r2SCAN meta-GGA run on Rh2AgSn4 (R-3m) (remark: metallic, and in good metals electrons carry most of the heat) finished: bulk over shear modulus = 2.95, longitudinal sound speed = 4.00 km/s, transverse sound speed = 1.93 km/s, mean sound speed = 2.17 km/s, Debye temperature = 234 K, minimum lattice thermal conductivity = 0.57 W/(m K)